First-principles data

Task: estimate the r2SCAN ΔSCF result for an O atom (neighbours Ga at 1.86 Å (which has 3 O), In at 2.12 Å (5 O), In at 2.19 Å (5 O); 3.13 Å from the defect) at an O vacancy (charge 0; the missing O was bonded to 1 In, 1 Ga and 2 Zn; nearest metals Ga at 1.5 Å, In at 1.9 Å, Zn at 2.4 Å, Zn at 2.5 Å and Zn at 3.6 Å) in low-density amorphous InGaZnO4 (5.24 g/cm³) (remark: not checked against measurements; a learned potential made the glass).
Answer: ΔE_B(O 1s) with respect to the pristine-film O average 0.08 eV